DFT results

PBEsol ΔSCF on r²SCAN geometries gives a pair made of substitutional boron and substitutional antimony in elemental silicon (charge 0, atom: Sb with 1 B at 2.31 Å and 3 Si at 2.58 Å, part of the defect) (remark: such values missed their lab check, which had only other elements; one k-point can split like atoms by about 0.3 eV) a Sb 3d core-level shift with respect to Sb_Si in the +1 charge state of -0.34 eV.